Simulation summary

crystal, symmetry, case, theory, remark, enthalpy of formation [eV per atom]
MnCoFe6Pd2Ni2, Pm, 2 + 2 superlattice, DFT-PBEsol, doubtful, 0.04
RhNi3, I4/mmm, -, PET-OMat-S (machine-learned potential), -, 0.02
Al1 Co2 Y1 Zr1, Imm2, -, DFT-PBEsol, -, -0.38
As1 Cu1 In2 S2, I-4m2, -, DFT (r2SCAN), -, -0.53